Calculations on an α-In2Se3-type Ga2Se3 monolayer (-4% biaxial, fixed-lattice uniform switching path, beginning with the fourfold metal below and sixfold above, s the path length in all atomic coordinates) with r²SCAN+rVV10 (remark: not checked against measurements) yield a change in electrostatic potential from the vacuum below to the vacuum above at s = 0.3 Å along the path of -1.35 V, a change in electrostatic potential from the vacuum below to the vacuum above at s = 0.61 Å along the path of -1.24 V, a change in electrostatic potential from the vacuum below to the vacuum above at s = 0.92 Å along the path of -1.06 V, a change in electrostatic potential from the vacuum below to the vacuum above at s = 1.22 Å along the path of -0.78 V, a change in electrostatic potential from the vacuum below to the vacuum above at s = 1.52 Å along the path of -0.48 V and a change in electrostatic potential from the vacuum below to the vacuum above at s = 1.8 Å along the path of -0.20 V.